First-principles data

| formula | space group | functional | result |
|---|---|---|---|
| C$_{8}$H$_{13}$F$_{2}$N$_{3}$O$_{3}$S | #4 | r2SCAN with spin–orbit coupling | valence-band spin-splitting energy 0.00 meV; conduction band spin-splitting energy 0.00 meV |
| SrH$_{4}$S$_{3}$ | #26 | r2SCAN with spin–orbit coupling | valence-band spin-splitting energy 49 meV; conduction band spin-splitting energy 0.00 meV |
| RhCs$_{3}$Cl$_{6}$ | #12 | r2SCAN with spin–orbit coupling | valence-band spin-splitting energy 0.00 meV; spin-splitting parameter α of the valence band 0.00 eV Å; conduction band spin-splitting energy 0.00 meV; spin-splitting parameter α of the conduction band 0.00 eV Å |
| In$_{2}$CdI$_{2}$Br$_{2}$ | #12 | r2SCAN with spin–orbit coupling | valence-band spin-splitting energy 0.00 meV; spin-splitting parameter α of the valence band 0.00 eV Å; conduction band spin-splitting energy 0.00 meV; spin-splitting parameter α of the conduction band 0.00 eV Å |
| SrTlPO$_{4}$ | #11 | r2SCAN with spin–orbit coupling | valence-band spin-splitting energy 0.00 meV; spin-splitting parameter α of the valence band 0.00 eV Å; conduction band spin-splitting energy 0.00 meV; spin-splitting parameter α of the conduction band 0.00 eV Å |
| BaCa(OH)2Cl2 | No. 156 | r2SCAN with spin–orbit coupling | valence-band spin-splitting energy 59 meV; conduction band spin-splitting energy 0.00 meV |
| AlS$_{2}$H | #36 | r2SCAN with spin–orbit coupling | valence-band spin-splitting energy 0.00 meV; conduction band spin-splitting energy 0.00 meV |
| SrPb3Se4 | I4/mmm | r2SCAN with spin–orbit coupling | valence-band spin-splitting energy 0.00 meV; spin-splitting parameter α of the valence band 0.00 eV Å; conduction band spin-splitting energy 0.00 meV; spin-splitting parameter α of the conduction band 0.00 eV Å |
| Na3ScSb2Se6 | No. 12 | r2SCAN with spin–orbit coupling | valence-band spin-splitting energy 0.00 meV; spin-splitting parameter α of the valence band 0.00 eV Å; conduction band spin-splitting energy 0.00 meV; spin-splitting parameter α of the conduction band 0.00 eV Å |
| RhCoZr$_{2}$Sb$_{2}$ | #6 | r2SCAN with spin–orbit coupling | valence-band spin-splitting energy 0.00 meV; conduction band spin-splitting energy 0.00 meV; spin-splitting parameter α of the conduction band 0.06 eV Å |
| La$_{4}$Si$_{2}$O$_{7}$Se$_{3}$ | #141 | r2SCAN with spin–orbit coupling | valence-band spin-splitting energy 0.00 meV; spin-splitting parameter α of the valence band 0.00 eV Å; conduction band spin-splitting energy 0.00 meV; spin-splitting parameter α of the conduction band 0.00 eV Å |
| TlRbCl$_{2}$ | #123 | r2SCAN with spin–orbit coupling | valence-band spin-splitting energy 0.00 meV; spin-splitting parameter α of the valence band 0.00 eV Å; conduction band spin-splitting energy 0.00 meV; spin-splitting parameter α of the conduction band 0.00 eV Å |